tilasite (CaMg(AsO4)F), gadolinium-for-calcium substitution (Gd_Ca) by HSE06 (remark: 4f levels left out) => (1+/1-) level relative to the valence band maximum 5.20 eV, (1+/1-) level's depth below the conduction band minimum 1.12 eV
Ra2SrSe3 (space group P-3m1), F on Se's site, site 2d at 1/3 2/3 0.85, in the growth that favours it most by r2SCAN+rVV10 with HSE06 band edges => E_form at the VBM (q = +1) -1.74 eV, E_form at the VBM (q = 0) 1.17 eV
FeSi-type MnSi(110) surface, terminated by Si over MnSi by r2SCAN => E_vac − E_F 4.9 eV
Co5B16 (space group Pmma), neutral missing boron atom (v_B), 2e site (0.25, 0, 0.21), under B-rich conditions by r2SCAN => unrelaxed defect formation energy 1.07 eV, net magnetic moment change Δμ 0.0 Bohr magnetons